DFT results

At the rVV10 level, a sheet of C (space group Fmmm) (1 layer) shows a mean nearest-neighbour distance of 1.426 Å, a separation of the outermost nuclei along the surface normal of 0.000 Å and a unit cell dimension a of 2.470 Å.

At the LDA level, the (10-11) facet of AgAl (space group R-3m, #166) (film 10.2 angstroms in thickness) (remark: doubtful) shows a D(E) averaged from about 0.2 eV below to about 0.2 eV above E_F of 0.292 states/eV per atom.

According to PBEsol, Be2Mn (space group P6_3/mmc, #194) has a unit cell dimension a of 4.126 Å and a unit cell dimension c of 6.719 Å. Experiment gives it a = 4.23, c = 6.91 Å (MgZn2 type (C14)).

According to PBEsol, HfRu (space group R-3m, #166) has a D(E) averaged from about 0.4 eV below to about 0.4 eV above E_F of 0.260 states/eV per atom, a direction-averaged Drude plasma frequency of 4.527 eV, a free-carrier plasma energy in the ab plane of 4.537 eV, a bare c-axis plasma frequency ω_p,c of 4.508 eV, a direction-averaged ρλ of 19.75 10⁻¹⁶ Ω m² and a basal-plane resistivity scaling figure of merit (ρ_0λ) of 19.64 10⁻¹⁶ Ω m².

At the PBE level, YScAlN3 (space group P3m1, #156) (remark: without LO-TO splitting) shows a top zone-centre optical mode of 648 cm⁻¹.

At the vdW-DF-cx level, the (11-20) facet of LiCrSSe (space group R3m, #160) (film 5.4 angstroms in thickness) shows a work function Φ of 4.3 eV.

At the PBEsol level, the (11-20) facet of PdPtF6 (space group R-3, #148) (film 5.3 angstroms in thickness) shows a work function Φ of 7.8 eV.

At the PBEsol level, the (001) facet of Si (H-terminated 6.8 Å slab) shows a distance between the slab's top and bottom atomic planes, not counting H of 5.383 Å and a smallest separation between two non-hydrogen atoms of 2.341 Å.

According to PBEsol, TiTaCo6 (space group P4/mmm, #123) has a D(E) averaged from about 0.4 eV below to about 0.4 eV above E_F of 1.136 states/eV per atom.

According to MACE-MPA-0+D3(BJ) (machine-learned potential), an atomically thin sheet of InSbSe3 (space group R3m, #160) (2 layers thick) has a cleavage energy of 0.4 J/m².

According to PBE+D3(BJ), Pt3S2Se4 (space group C2/m, #12) has a unit cell dimension a of 11.55 Å, a length of lattice vector b of 3.703 Å and a unit cell dimension c of 8.084 Å.

According to LDA, TaMo3S4Se4 (space group P3m1, #156) (remark: doubtful: it includes the strain energy of another functional's geometry) has a formation energy per atom of -0.9 eV atom⁻¹.

At the LDA level, the (11-20) facet of YAlN2 (space group R3m, #160) (film 3.4 angstroms in thickness) shows an ionization potential (IP) of 3.6 eV.

At the r2SCAN level, CuAgTi3TeP6O24 (space group R3) (remark: doubtful: the cell and its end members may not have kept one structure) shows a mixing energy relative to Cu2Ti3TeP6O24 and Ag2Ti3TeP6O24 in the R3 structure of 4.763 meV per atom.

At the PBEsol level, the (001) facet of LaNiBN (space group P4/nmm, #129) (film 14.7 angstroms in thickness) shows a surface energy γ of 1.0 J/m².

According to PBE, the (11-20) facet of SiGe (space group P3m1, #156) (H-terminated 7.9 Å slab) has an ionization potential (IP) of 4.3 eV.